Compound  Case  Method  Remark  Result
clean RuAl(110)  N atom (in C11H22HfN3; bonded to 2 C and Hf, and to Ru of the surface) of reacted HfCp(NMe2)3 (split into C11H22HfN3 (on Al and Ru) and H (on Ru)), coverage 1.00 per nm²  r²SCAN ΔSCF on r²SCAN+rVV10 geometries  its lab check passed, but had no case like this; other products may be lower  N 1s BE (vs. EF, one-point calibration to experiment) 398.23 eV
substitutional B–Sc pair on Al sites at the 180° (21-30) domain wall of wurtzite AlN  an IDB* with a kink every 2½ cells, whose step moves those kinks, charge 0, defect at (0.333, 0.667, 0) and (-0.333, 0.333, -0.5) of the non-polar parent's cell, one defect per 82 Å² of wall  r²SCAN on r²SCAN+rVV10 geometries  not checked against measurements  defect–wall interaction energy, with attraction counted as positive 0.160 eV; unsigned energy difference of the defect between the two domains 0.094 eV
gas-phase silylation reaction Hf(N(CH3)2)4 + SiH4 → Hf(N(CH3)2)3(SiH3) + HN(CH3)2  -  r²SCAN-D4//ωB97X-D3(BJ)  not checked against measurements  heat of reaction ΔH at 298 K 81.1 kJ/mol
gas-phase reaction AlH2(CF3) → AlH(CF3) + H  -  PBE0-D3(BJ)  not checked against measurements  BDE at 298 K 332.3 kJ/mol; ΔS_rxn at 298 K and 1 bar 110 J/(mol K)